At the PBEsol level, YAlGa4N6 (#8) shows a hole mass (harmonic mean over directions) of 1.458 m_e.
At the PBE level, Ni3Cu3Sn2 (#6) (-1% uniaxial strain parallel to [100]) shows a lattice constant a of 4.513 Å, a lattice constant b of 4.352 Å, a lattice constant c of 5.564 Å, a density of 9.181 g/cm³, a mean distance to the nearest neighbour of 2.578 Å and a shortest distance from Cu to its first shell of neighbours of 2.545 Å.
According to MACE-MPA-0 (machine-learned potential), TaNO (#12) (-0.8% uniaxial strain parallel to [100]) has an energy relative to the unstrained cell of 0.639 meV/atom and a uniaxial stress, positive in tension of -1.857 GPa.
At the r2SCAN level, Al3Te4 (#227) shows a density of states within about 0.4 eV of the Fermi level of 0.262 states/eV per atom.
According to SCAN, Pb3SiC2 (#156) (under 0.5 GPa) has a density of states within about 0.2 eV of the Fermi level of 0.266 states/eV per atom.
According to PET-OMat-S (machine-learned potential), Hf2NbMoN4 (#156) ((0001) in-plane biaxial strain of -0.8%) has an energy relative to the unstrained cell of 1.780 meV/atom and a mean in-plane stress, positive in tension of -3.133 GPa.
At the RPBE level, LaAuAl3 (#107) (remark: doubtful: it includes the strain energy of another functional's geometry) shows a formation energy of -0.7 eV per atom.
According to r2SCAN+rVV10, TaVMo (#156) has a formation energy of -0.1 eV per atom.
According to PBEsol, NbWCN (Pmm2) (-3% biaxial strain in the (010) plane) (remark: without LO-TO splitting) has a highest zone-center phonon frequency of 719 cm⁻¹.
At the PBE level, RuCoNiSi6 (#156) (+1% uniaxial strain parallel to [11-20]) shows a density of states within about 0.2 eV of the Fermi level of 0.372 states/eV per atom, an energy relative to the unstrained cell of 0.553 meV/atom and a uniaxial stress, positive in tension of 1.420 GPa.
According to r2SCAN, ordered Ta0.6Nb0.4N (#38) ((001) in-plane biaxial strain of -0.5%) has a volume of 11 Å³ per atom.
At the PBEsol level, ordered PbZr0.5Ti0.5O3 (#25) ((001) in-plane biaxial strain of -0.75%) (remark: doubtful) shows a hole mass (harmonic mean over directions) of 0.509 m_e.